formula & space group & case & functional & remark & result \\
\hline
BeCuAgCl₄ & I4̄ & - & GGA-PBEsol & - & average volume per atom 22.0 Å³/atom \\
ScHfSn & P4/nmm & - & PET-OMat-S (machine-learned potential) & - & bulk modulus 77 GPa \\
In₄PAsSb₂(112̄0) surface & P3m1 & thickness t = 8.8 Å & HISS+SOC & - & valence band maximum below the vacuum level 5.30 eV \\
IrZn₂Ge(0001) surface & P6₃/mmc & thickness t = 4.1 Å & r2SCAN+rVV10 & doubtful: it includes the strain energy of another functional's geometry & γ_surf 1.53 J/m2 \\